Task: estimate the DFT (r2SCAN) result for a (0001)-oriented Zr2KN3 surface (space group P-3m1).
Answer: WF 1.6 eV

Task: estimate the r2SCANh result for aluminum orthovanadate (space group P3_121).
Answer: computed direct band gap 4.99 eV, density 2.55 g cm⁻³ and energy relative to the most stable decomposition products 30 meV/atom

Task: estimate the DFT (r2SCAN) result for Th2La2CN3 (space group R-3m).
Answer: shear modulus μ 78 GPa and E 198 GPa

Q: What does hybrid DFT (HSE06) give for PtK2As2 (space group Cmcm)?
A: The computed band gap is 0.9 eV.

Task: estimate the hybrid DFT (HSE06) result for Sn3Ca2GeP4 (space group R-3m).
Answer: computed direct band gap 0.38 eV

Task: estimate the DFT (r2SCAN) result for a (321)-oriented Rh2RaP4 surface (space group I4/mmm).
Answer: surface formation energy 0.7 J/m²

Task: estimate the DFT (r2SCAN) result for Sc5PaC5 (space group Cm).
Answer: average volume per atom 15 Å3/atom

Task: estimate the DFT (r2SCAN) result for Ti2Hf5N8 (space group Cmcm).
Answer: shear modulus μ 156 GPa and E 391 GPa